First-principles data

HfRh4In3 (space group I4/mmm) was studied in r2SCAN meta-GGA, where its crystallographic density D_x equals 11.72 g cm⁻³, its formation energy ΔE_cp relative to the most competing phases equals -3 meV/atom, its crystal binding energy relative to isolated atoms equals 5.12 eV atom⁻¹ and its electronic DOS g(E_F) equals 0.38 per eV per atom.
Within r²SCAN+rVV10, Cu2Ga2Se5Ta (space group P-1, No. 2) is found to have a crystallographic density D_x of 6.48 g cm⁻³, a formation energy ΔE_cp relative to the most competing phases of 78 meV/atom, a crystal binding energy relative to isolated atoms of 4.18 eV atom⁻¹ and an electronic DOS g(E_F) of 0.22 per eV per atom.
Cr3SiTe4 (space group Cmmm, No. 65) was studied in r2SCAN meta-GGA, where its crystallographic density D_x equals 4.65 g cm⁻³, its formation energy ΔE_cp relative to the most competing phases equals 278 meV/atom, its crystal binding energy relative to isolated atoms equals 3.17 eV atom⁻¹ and its electronic DOS g(E_F) equals 0.27 per eV per atom.
Within r²SCAN+rVV10, BiHgLi (space group F-43m, No. 216) is found to have a crystallographic density D_x of 8.63 g cm⁻³, a formation energy ΔE_cp relative to the most competing phases of 78 meV/atom, a crystal binding energy relative to isolated atoms of 1.84 eV atom⁻¹ and an electronic DOS g(E_F) of 0.10 per eV per atom.